First-principles data

[DFT-LDA] GaInSe3, two-dimensional structure: work function Φ = 6.1 eV
[GGA-PBE] MnFeBr4, two-dimensional structure, on the lattice of MnFeCl4: work function Φ = 5.1 eV
[GGA-PBEsol] VSnSe4, two-dimensional structure, -0.8% biaxial strain in its plane: work function Φ = 5.4 eV
[GGA-PBEsol] HgGaSe2, two-dimensional structure (remark: doubtful): work function Φ = 5.9 eV